Calculated properties

Q: What does a collision-limit estimate on ωB97M-V//PBE0-D3(BJ) give for the gas-phase reaction MnCp(CO)2(CNMe) → MnCp(CO)(CNMe) + CO (CNMe: methyl isocyanide) (remark: not checked against measurements; unsure, as CCSD(T) disagrees)?
A: The log10 k_∞ (s⁻¹), upper bound, 200 °C is 1.0.

Task: estimate the result of a collision-limit estimate on CCSD(T)//PBE0-D3(BJ) for the gas-phase reaction LaCp2F → LaCp2 + F (remark: not checked against measurements; a large T1 diagnostic).
Answer: log10 k_∞ (s⁻¹), upper bound, 200 °C -54.9, log10 k_∞ (s⁻¹), upper bound, 300 °C -42.4 and log10 k_∞ (s⁻¹), upper bound, 400 °C -33.6

Q: What does a collision-limit estimate on r2SCAN-D4//PBE0-D3(BJ) give for the gas-phase reaction Mn(CF3)(CO)5 → Mn(CO)5 + CF3 (remark: not checked against measurements)?
A: The log10 k_∞ (s⁻¹), upper bound, 200 °C is -4.1, the log10 k_∞ (s⁻¹), upper bound, 300 °C is 0.0 and the log10 k_∞ (s⁻¹), upper bound, 400 °C is 2.9.

Task: estimate the result of a collision-limit estimate on ωB97M-V//PBE0-D3(BJ) for the gas-phase reaction GaMe2(iPr) → GaMe2 + iPr (remark: not checked against measurements).
Answer: log10 k_∞ (s⁻¹), upper bound, 400 °C -2.1

Q: What does a collision-limit estimate on ωB97M(2)//PBE0-D3(BJ) give for the gas-phase reaction Cu(nacnac)(NH3) → Cu(nacnac) + NH3 (nacnac: N,N'-dimethyl-2,4-pentanediiminato) (remark: not checked against measurements)?
A: The log10 k_∞ (s⁻¹), upper bound, 200 °C is 8.6, the log10 k_∞ (s⁻¹), upper bound, 300 °C is 10.1 and the log10 k_∞ (s⁻¹), upper bound, 400 °C is 11.1.

Task: estimate the result of a collision-limit estimate on PBE0-D3(BJ) for the gas-phase reaction Ga(CF3)Cl2 → Ga(CF3)Cl + Cl (remark: not checked against measurements).
Answer: log10 k_∞ (s⁻¹), upper bound, 200 °C -27.3, log10 k_∞ (s⁻¹), upper bound, 300 °C -19.5 and log10 k_∞ (s⁻¹), upper bound, 400 °C -14.0

Task: estimate the result of a collision-limit estimate on PBE0-D3(BJ) for the gas-phase reaction LaCp2(OiPr) → LaCp2 + OiPr (remark: not checked against measurements).
Answer: log10 k_∞ (s⁻¹), upper bound, 200 °C -31.2, log10 k_∞ (s⁻¹), upper bound, 300 °C -22.4 and log10 k_∞ (s⁻¹), upper bound, 400 °C -16.2

Task: estimate the result of a collision-limit estimate on CCSD(T)//PBE0-D3(BJ) for the gas-phase reaction Fe(OAc)2 → Fe(OAc) + OAc (remark: not checked against measurements; a ground state's spin is unsure; the program warned about an electronic state).
Answer: log10 k_∞ (s⁻¹), upper bound, 200 °C -34.2, log10 k_∞ (s⁻¹), upper bound, 300 °C -24.8 and log10 k_∞ (s⁻¹), upper bound, 400 °C -18.3

Task: estimate the result of a collision-limit estimate on ωB97M-V//PBE0-D3(BJ) for the gas-phase reaction In(NMe2)3 → In(NMe2)2 + NMe2 (remark: not checked against measurements).
Answer: log10 k_∞ (s⁻¹), upper bound, 300 °C -0.9 and log10 k_∞ (s⁻¹), upper bound, 400 °C 2.3

Q: What does a collision-limit estimate on CCSD(T)//PBE0-D3(BJ) give for the gas-phase reaction Pt(CO)3(PF3) → Pt(CO)2(PF3) + CO (remark: not checked against measurements)?
A: The log10 k_∞ (s⁻¹), upper bound, 200 °C is 12.0.

Q: What does a collision-limit estimate on ωB97M-V//PBE0-D3(BJ) give for the gas-phase reaction Mo(CO)5(PF3) → Mo(CO)4(PF3) + CO (remark: not checked against measurements)?
A: The log10 k_∞ (s⁻¹), upper bound, 200 °C is 0.9, the log10 k_∞ (s⁻¹), upper bound, 300 °C is 3.9 and the log10 k_∞ (s⁻¹), upper bound, 400 °C is 6.1.

Q: What does a collision-limit estimate on PBE0-D3(BJ) give for the gas-phase reaction [Y(OMe)3]2 → 2 Y(OMe)3 (remark: not checked against measurements)?
A: The log10 k_∞ (s⁻¹), upper bound, 200 °C is -7.3, the log10 k_∞ (s⁻¹), upper bound, 300 °C is -2.6 and the log10 k_∞ (s⁻¹), upper bound, 400 °C is 0.8.